compound  symmetry  system  functional  result
CdSb2  I4122, no. 98  neutral cadmium self-interstitial (Cd_i), 24-atom supercell  r²SCAN  largest displacement of a host atom 0.305 angstrom
LaC8  P6/mmm  (10-10) surface, 8.6 Å film  PET-OMAD-S (machine-learned potential)  surface energy γ 2.25 J/m²
W3MoN4  Pmn21, no. 31  neutral vacancy on the nitrogen sublattice (V_N) (next to 1 Mo and 5 W), 32-atom supercell, referenced to the pure elements  PET-MAD-S 1.6 (machine-learned potential)  formation energy 0.71 eV
CsCl-type iron monosilicide  -  substitutional platinum impurity at the iron site (Pt_Fe), 1 of 16 replaced  PBEsol+DMFT  largest lasting magnetic moment of any d shell in the paramagnetic regime 0.325 μ_B; largest instantaneous d-shell magnetic moment 1.592 μ_B
Ta3WS7Se  Cm  neutral N interstitial, 36-atom cell  DFT-LDA  density of states N(E) averaged over approximately E_F ± 0.4 eV 0.432 states/eV per atom
Cs3KAu2P2  Pm, no. 6  neutral gold-on-potassium antisite (Au_K), 32-atom supercell, referenced to the pure elements  r²SCAN  formation energy 1.09 eV
GaAl2N2As  P1, no. 1  substitutional cadmium impurity at the gallium site (Cd_Ga) (site 1 of 2), 1 of 8 replaced  GGA-PBEsol  density of states N(E) averaged over approximately E_F ± 0.4 eV 0.071 states/eV per atom
Y2CI2  R-3m, no. 166  -  HSE06+D3(BJ)  calculated energy band gap 1.19 eV